## hydroxylated α-cristobalite SiO2(101) (single silanols, 4.9 OH/nm²), C atom (in a molecule with no bond to the surface; bonded to N and 3 C; one of 2 alike) of intact adsorbed W(NtBu)2(NMe2)2, adsorption density 0.61 nm⁻²
r²SCAN ΔSCF on r²SCAN+rVV10 geometries results
remark: not checked against measurements
core-level C 1s binding-energy shift (relative to C bonded to N and 3 C in gaseous W(NtBu)2(NMe2)2): 0.29 eV
initial-state part of the C 1s shift (relative to C bonded to N and 3 C in gaseous W(NtBu)2(NMe2)2): 0.82 eV
final-state (screening) part of the C 1s shift (relative to C bonded to N and 3 C in gaseous W(NtBu)2(NMe2)2): -0.53 eV

## wurtzite GaN in P6_3mc, defect pair of F in an interstitial position and a Mn substitutional on Ga, charge +1, spin 1, about Cs symmetry, nucleus: N with 1 Mn at 1.91 Å and 3 Ga at 1.94 to 2.06 Å, 1.91 Å from the atom with the most spin
PBEsol on HSE06 geometries results
remark: may be spin-contaminated
¹⁴N isotropic hyperfine coupling constant: -1.16 MHz
axial part b of the ¹⁴N hyperfine interaction (A∥ = a_iso + 2b): -1.89 MHz
quadrupolar coupling constant C_Q for nitrogen-14: 1.53 MHz
spin-up minus spin-down electron count in the atom's Voronoi cell: -0.038 electrons

## (-111)-oriented monoclinic ZrO2 after surface hydroxylation (4.5 × 10¹⁴ OH/cm² in bridging sites), O atom (in OS; bonded to S, and to Zr of the surface) of reacted SOCl2 (split into OS (on O and Zr), HCl (with H from the slab, on Zr) and Cl (on Zr)), adsorption density 0.75 nm⁻²
PBEsol ΔSCF on r²SCAN+rVV10 geometries results
remark: not checked against measurements; other products may be lower
O 1s core-electron binding energy shift (ΔCEBE) relative to O bound to S in an isolated SOCl2 molecule: -2.55 eV

## non-crystalline In–Ga–Zn oxide with [In]:[Ga]:[Zn] = 3:2:1, Ga atom (neighbours O at 1.86, 1.88, 1.94 and 2.10 Å; H at 1.63 Å; nearest metal Zn at 3.12 Å; 1.63 Å from the defect) at an O vacancy holding one H (charge +1; as H on metal; the missing O was bonded to 1 In, 2 Ga and 1 Zn; nearest metals Ga at 1.8 Å, In at 2.0 Å, Ga at 2.6 Å, Zn at 3.1 Å and Ga at 3.2 Å)
LAK on r²SCAN geometries results
remark: such values missed their lab check; a learned potential made the glass
⁷¹Ga quadrupole coupling C_Q (eQV_zz/h): -9.7 MHz
electric-field-gradient (EFG) asymmetry η: 0.43

## interstitial H near the pseudomorphic In0.5Ga0.5As/InP(001) interface, 3.1 Å into the In0.5Ga0.5As from interface 1, bonded to 1 As at charge +1, bonded to 1 Ga at charge -1, Fermi level at the VBM of In0.5Ga0.5As, against H2 molecules
DFT-r2SCAN results
remark: one site in one model; its depth differs with its charge; not checked against measurements
formation energy (q = -1): 1.91 eV

## reactant complex of the gas-phase ligand exchange Sb(N(CH3)2)3 + SiH2Cl2 → Sb(N(CH3)2)2Cl + SiH2ClN(CH3)2, S = 0
PBE0-D3(BJ)//ωB97X-D3(BJ) results
remark: not checked against measurements
enthalpy relative to the separated reactants at 298 K: -34.5 kJ mol⁻¹

## ferroelectric orthorhombic HfO2, defect pair of a N substitutional on O and a F substitutional on O, charge -1, spin 1/2, on the O site with 3 Hf at a mean 2.10 Å and the O site with 4 Hf at a mean 2.18 Å, about C1 symmetry, nucleus: F with 3 Hf at 2.15 to 2.31 Å, part of the defect, 2.15 Å from the atom with the most spin
DFT-HSE06 results
remark: this charge is never the stable one; the electron may be partly the host's own; in a test radical the isotropic part was over 25% off the all-electron value
isotropic ¹⁹F hyperfine coupling constant: -3.31 MHz
¹⁹F axial hyperfine parameter (A∥ − a_iso)/2: 4.75 MHz

## amorphous In-Ga mixed oxide with a molar In-to-Ga ratio of 1:1, O atom (bonded to 2 In and 1 Ga; 2.90 Å from the defect) at interstitial H (charge +1; as a hydroxyl; nearest metals Ga at 2.3 Å, Ga at 2.4 Å, Ga at 2.7 Å, Ga at 2.8 Å and In at 2.9 Å)
DFT-r2SCAN results
remark: such values missed their lab check; a learned potential made the glass
¹⁷O NMR quadrupolar coupling parameter C_Q: 5.41 MHz
electric-field-gradient (EFG) asymmetry η: 0.17

## the gas-phase dissociative ionization e⁻ + Hf(SiH3)(NMe2)3 → Hf(SiH3)(NMe2)2 + NMe2⁺ (rearranged) + 2 e⁻
r²SCAN-D4//ωB97X-D3(BJ) results
remark: not checked against measurements
thermochemical threshold at 0 K: 10.14 eV

## amorphous InGaZnO4 of low density (4.75 g/cm³), O atom (of a hydroxyl; neighbours Ga at 1.96 Å (which has 4 O), In at 2.20 Å (6 O), In at 2.49 Å (6 O); H at 0.982 Å; 0.98 Å from the defect) at interstitial H (charge +1; as a hydroxyl; nearest metals Zn at 2.4 Å, Ga at 2.5 Å, Ga at 2.6 Å, In at 2.8 Å and In at 3.0 Å)
r²SCAN with a full core hole results
remark: such values missed their lab check; a learned potential made the glass; includes a lasting rearrangement of the glass
O K-edge absorption onset shift relative to the same atom without the defect: 2.01 eV
O K-edge XAS centroid shift vs. the same atom in the defect-free structure: 1.29 eV

## amorphous In-Ga-Zn oxide (In:Ga:Zn = 1:3:6), O atom (bonded to 2 Ga and 1 Zn; 3.88 Å from the defect) at interstitial H (charge -1; as a hydroxyl; nearest metals Ga at 2.3 Å, Zn at 2.3 Å, Zn at 2.6 Å, Zn at 2.7 Å and Zn at 2.8 Å)
HSE06 on r²SCAN geometries results
remark: such values missed their lab check; a learned potential made the glass; metals trap two of the electrons, and in HSE06 such forms are almost never as stable as charge +1
¹⁷O NMR quadrupolar coupling parameter C_Q: 4.48 MHz

## dissociation of adsorbed HI into adsorbed H and I on Ru(0001) with 6.9 preadsorbed Cl atoms per nm², 1.02 nm² of surface per periodic cell
optB88-vdW//rev-vdW-DF2 results
remark: the same calculation in rev-vdW-DF2 missed its lab check on clean surfaces' barriers
E_TS − E_IS, with the adsorbed reactant as initial state: 0.22 eV
reverse reaction barrier with respect to separately adsorbed products: 1.36 eV

## P on Si's site with added H near the interface of nitrided SiO2 on the polar faces of 4H-SiC, 3.3 Å into the 4H-SiC from interface 1, the Si face, (0001), of 4H-SiC against nitrided SiO2
DFT-r2SCAN results
remark: one site in one model; not checked against measurements
energy gain on capture of a free H atom (positive if bound) without change of the charge state +1: 0.89 eV

## alpha-Al2O3 in R-3c, Mo in an interstitial position, charge +2, spin 1, about S6 symmetry, nucleus: O with 4 Al at 1.89 to 2.13 Å and 1 Mo at 2.07 Å, 2.07 Å from the atom with the most spin, mean of 6 alike
DFT-HSE06 results
¹⁷O principal hyperfine coupling constant (smallest in magnitude): 0.32 MHz
principal component of A(¹⁷O) with the second-largest magnitude: -4.54 MHz
¹⁷O principal hyperfine coupling constant (largest in magnitude): 4.83 MHz
core-polarisation term of the isotropic ¹⁷O HFCC: 2.32 MHz

## sulfur-modified NiSi(010) (initially bare, 10.6 adsorbed S/nm², Pnma indexing with b as the smallest lattice constant), simulation cell with a 1.13 nm² cross-section parallel to the surface
r²SCAN+rVV10 results
remark: a rebuilt layer, which a real surface needn't reach; the starting surface has a lower form
average Bader charge on added S atoms coordinated to 2 Si: -1.29 e
mean S-Si bond length for added S bonded to 2 Si: 2.170 angstrom

## reaction Al(C2H5)(Cp)* → Al(C2H5)* + (Cp)* on Al/Cu-terminated θ-CuAl2(101)
rev-vdW-DF2 results
remark: this method puts whole depositions too far uphill
reaction energy for separately adsorbed reactants and products: -0.09 eV

## Ga on Hf's site near the interface of amorphous HfO2 on amorphous InGa3Zn2O8, 0.8 Å into the amorphous HfO2 from interface 2, at a site bonded to 6 O
HISS results
remark: one site in one model; involves a charge at which the stack's own anions bond to each other; the same calculation in HSE06 missed its lab check
+1/-1 CTL referenced to the VBM of amorphous InGa3Zn2O8: 1.81 eV

## Br adatom on Br-precovered (7.2 per nm²), Al-terminated Al3Ta(110), 1.4 nm² of surface per periodic cell
rev-vdW-DF2 results
remark: this method missed its lab check on clean surfaces; the surface itself rearranges; the layer rearranges into a lower form than its reference; the layer has a lower arrangement that the search missed; may include a further rebuilding of the surface
energy of adsorption (negative = exothermic): -2.96 eV

## polar orthorhombic (Pca21) Hf0.5Zr0.5O2 with Ca on 3.12% of the cation sites and Ta on 6.25% of the cation sites, stress-free, one quasi-random Zr15Hf14Ta2CaO64 cell, uniform polarization reversal through the tetragonal structure
r²SCAN+rVV10 results
volume per cation site (TS): 33.58 Å3
calculated band-gap energy (at the transition state): 4.40 eV

## reaction Ir(Me-amd)(CO)2* → Ir(CO)2* + Me-amd* on Ir(111) precovered with 7.4 Si per nm², 1.61 nm² cell, Me-amd: N,N'-dimethylacetamidinate
RPBE//rev-vdW-DF2 results
remark: the surface itself rearranges; the barrier may be far too high, as the path may not begin at the reactant's lowest pose; the path may rise further; only an estimate, as no saddle converged
E_TS − E_IS, with the adsorbed reactant as initial state: 1.20 eV

## c-BN, defect pair of a N vacancy and a Mg substitutional on B, charge-state-specific ground-state geometry
DD-r²SCAN results
remark: not checked against measurements
lowest principal elastic dipole moment at charge -1 and E_F = E_v (positive sign: defect expands the lattice): 8.8 eV
intermediate principal component of the defect elastic dipole in charge state -1, Fermi energy at the valence-band maximum, positive for a defect that expands the host: 9.1 eV
largest eigenvalue of the defect force-dipole tensor at charge -1, with the Fermi level at the valence band edge (positive when the defect expands the lattice): 29.0 eV

## zinc blende GaP, Ru substitutional on Ga, charge -1, spin 1, about C3v symmetry, nucleus: P with 4 Ga at 2.35 to 2.37 Å, 5.95 Å from the atom with the most spin, mean of 6 alike
PBEsol on HSE06 geometries results
remark: the ground state is unsure
spin-up minus spin-down electron count in the atom's Voronoi cell: 0.026 electrons

## amorphous In-Zn oxide (In:Zn = 1:3), In atom (bonded to 5 O; to 6 O without the defect; 2.38 Å from the defect) at an O vacancy (charge +2; the missing O was bonded to 1 In and 4 Zn; nearest metals Zn at 2.0 Å, Zn at 2.1 Å, Zn at 2.3 Å, In at 2.4 Å and Zn at 3.0 Å)
DFT-r2SCAN results
remark: not checked against measurements; a learned potential made the glass; includes a lasting rearrangement of the glass; without the cell's charged background, about 0.2 eV higher per unit of positive charge; with the core hole its sign may differ
initial-state In 1s binding energy relative to the average for indium in the defect-free film: 0.32 eV
In 1s binding energy shift without final-state effects, relative to the same atom in the absence of the defect: -0.02 eV

## Sc at the Σ19 symmetric tilt GB with boundary plane (116) and tilt axis [1-10] in bcc Mo, interstitial site, solute coverage 1.63 atoms/nm²
DFT-r2SCAN results
nearest-neighbour Sc–Mo spacing (minimum): 2.73 angstrom
Bader partial charge on the Sc solute: 1.55 e
expansion normal to the boundary relative to the clean boundary: 0.23 angstrom